Computed values

amorphous InGaZnO4 with a low mass density of 5.24 g cm⁻³, Zn atom (bonded to 4 O; 3.47 Å from the defect) at an O vacancy holding one H (charge -1; as H on metal; the missing O was bonded to 2 Ga and 2 Zn; nearest metals Ga at 1.8 Å, Zn at 2.5 Å, Ga at 2.9 Å, In at 3.3 Å and Zn at 3.5 Å) by r²SCAN (remark: such values missed their lab check; a learned potential made the glass; it may ionize in a larger cell; metals trap two of the electrons, and in HSE06 such forms are almost never as stable as charge +1; includes a lasting rearrangement of the glass) → ⁶⁷Zn C_Q -32.6 MHz, electric-field-gradient (EFG) asymmetry η 0.68